GGA-PBEsol gives Al4Ga3Ba2Ge (space group P-4m2) (+1.5% biaxial strain parallel to (001)) a volume per atom of 23 A^3/atom.

GGA-PBEsol predicts that AlAuTi (space group P6_3/mmc) has a volume per atom of 16 A^3/atom.

GGA-PBEsol predicts that Ti3HfSi4 (space group Pmmm) has a volume per atom of 15 A^3/atom.

MACE-MPA-0 (machine-learned potential) gives Pd5Ag3 (space group C2/m) (C2/m configuration, 54% heteroatomic pairs) an E_f of 0.0 eV per atom.